Calculated properties

Be4ZrTi (space group Immm), +1% biaxial strain in the (001) plane by HISS => near-Fermi-level density of states (DOS, window half-width ≈ 0.2 eV) 0.369 states/eV per atom
MgRuTe (space group F-43m) by PBEsol => near-Fermi-level density of states (DOS, window half-width ≈ 0.2 eV) 1.005 states/eV per atom, average vF 4.209 10⁵ m/s, VRH shear modulus G 22.25 GPa, VRH Young's modulus 62.34 GPa, elastic modulus C11 138.7 GPa, elastic modulus C12 87.80 GPa